Simulation summary

We ran r²SCAN on LaTaVGe2 [I-4m2] and found that its density of states at the Fermi energy including spin-orbit interaction is 0.45 per eV per atom. When Na2CdUCl8 [P2/m, no. 10] is calculated with r2SCAN+U shifted to the HSE06 gap, the 589 nm refractive index along an indicatrix axis inclined at 35° to a is 1.70, the n (E ∥ b, λ = 589 nm) is 1.75 and the refractive index (589 nm, 39° from c) is 1.77. When TaVMo6 [Cmmm, no. 65] is calculated with r²SCAN, the real dielectric function ε1(633 nm) is -2.8 and the ε″(633 nm) is 28. When HfZr3Pd4 [Pm, no. 6] is calculated with r²SCAN, the atomic volume is 18.9 Å3/atom.